DFT results

* gaseous HfCp2(OMe)2⁺, doublet, cation of: bis(cyclopentadienyl)dimethoxohafnium: ωB97X-D3(BJ) highest Hirshfeld spin population on one cyclopentadienyl ligand 0.74, Hirshfeld spin population on each methoxo ligand 0.03
* gaseous HfCp2(OH), name: bis(cyclopentadienyl)(hydroxo)hafnium: ωB97X-D3(BJ) highest Hirshfeld spin population on one cyclopentadienyl ligand 0.13, Hirshfeld spin population on the hydroxo ligand 0.01
* gaseous MoCp2(NH2)2⁻, doublet, anion of: diamidobis(cyclopentadienyl)molybdenum: ωB97X-D3(BJ) (remark: a ground state's spin is unsure) highest Hirshfeld spin population on one cyclopentadienyl ligand 0.13, Hirshfeld spin population on each amido ligand 0.05